1. bare Ir(111), Cl atom (bonded to Mo, and to Ir of the surface; Cl-Mo 2.82 Å, Cl-surface Ir 2.36 Å) of intact adsorbed MoOCl4, coverage 0.98 per nm²: RPBE ΔSCF on r2SCAN+rVV10 geometries (remark: its lab check passed, but had no case like this; partly dissociated, with a bond stretched by over 18%; at best metastable, as a reacted form is lower) binding energy E<sub>b</sub> of the chlorine 2p3/2 level with respect to the Fermi energy after calibration to one experimental line 197.65 eV
2. surface-hydroxylated (0001) α-Al<sub>2</sub>O<sub>3</sub> (areal density of bridging OH = 15.3 nm⁻²), Cl atom (in CH3AlCl; bonded to Al; accepting an H bond from O) of the adsorbed product of the step O-H* + AlMe2Cl → O-AlMeCl* + CH4, surface coverage 0.73 nm⁻²: PBEsol ΔSCF on r2SCAN+rVV10 geometries (remark: its lab check passed, but had no case like this; the product may have lower forms) BE(Cl 2p3/2) relative to E<sub>vac</sub> of the surface prior to adsorption (single-line experimental calibration) 202.11 eV
3. clean (110)-oriented RuAl surface, Cl atom (in Cl3Hf; bonded to Hf; Cl-Hf 2.38 Å) of reacted HfCl4 (split into Cl3Hf (on Al and Ru) and Cl (on Al and Ru)), surface coverage 1.00 nm⁻²: RPBE ΔSCF on r2SCAN+rVV10 geometries (remark: its lab check passed, but had no case like this; other products may be lower) binding energy E<sub>b</sub> of the chlorine 2p3/2 level with respect to the Fermi energy after calibration to one experimental line 198.65 eV
4. dimerized Si(100) (2×1) fully covered by NH<sub>2</sub>/H pairs, one per dimer, with the NH<sub>2</sub> groups in line along one side of the row, Cl atom (no bond to the surface; accepting 2 H bonds from N) of reacted HCl (split into Cl (with no bond to the surface) and H (on N)), surface coverage 0.85 nm⁻²: HSE06 ΔSCF on r2SCAN+rVV10 geometries (remark: other products may be lower) BE(Cl 2p3/2) relative to E<sub>vac</sub> of the surface prior to adsorption (single-line experimental calibration) 201.14 eV
5. pristine NiSi(010) in the Pnma setting with b as the smallest lattice parameter, Cl atom (bonded to Si, and to Si of the surface) of intact adsorbed SiCl4, surface coverage 0.89 nm⁻²: RPBE ΔSCF on r2SCAN+rVV10 geometries (remark: its lab check passed, but had no case like this; the thin slab distorts; the surface is metastable, as it has a lower form; at best metastable, as a reacted form is lower) binding energy E<sub>b</sub> of the chlorine 2p3/2 level with respect to the Fermi energy after calibration to one experimental line 199.64 eV
6. α-cristobalite SiO<sub>2</sub> (101) with silanol number α<sub>OH</sub> = 4.9 nm⁻² (single silanols), Cl atom (in Cl2HMoOS; bonded to Mo; one of 2 alike) of the adsorbed product of the step O-MoOCl3* + H2S → O-MoOCl2(SH)* + HCl (earlier: MoOCl4 binds at O-H and loses Cl as HCl), surface coverage 0.61 nm⁻²: HSE06 ΔSCF on r2SCAN+rVV10 geometries (remark: its lab check passed, but had no case like this; the product may have lower forms) BE(Cl 2p3/2) relative to E<sub>vac</sub> of the surface prior to adsorption (single-line experimental calibration) 205.18 eV
7. adsorbate-free Mo(110), Cl atom (in Cl4W; bonded to W, and to 2 Mo of the surface) of the adsorbed product of the step WCl5 → WCl4* + Cl*, surface coverage 0.89 nm⁻²: PBEsol ΔSCF on r2SCAN+rVV10 geometries (remark: its lab check passed, but had no case like this; the product may have lower forms) binding energy E<sub>b</sub> of the chlorine 2p3/2 level with respect to the Fermi energy after calibration to one experimental line 199.28 eV
8. bare amorphous InGaZnO4, Cl atom (bonded to Zr, and to Zn of the surface) of intact adsorbed ZrCl4, coverage 0.86 per nm²: PBEsol ΔSCF on r2SCAN+rVV10 geometries (remark: its lab check passed, but had no case like this; one small patch, and a learned potential made the glass) BE(Cl 2p3/2) relative to E<sub>vac</sub> of the surface prior to adsorption (single-line experimental calibration) 204.90 eV